Hf1 O4 Ti1 in P2_12_12 by DFT-PBEsol (remark: doubtful) => average electron effective mass 3.73 mₑ
rock salt CsCl in Fm-3m by LDA+SOC => average electron effective mass 0.39 mₑ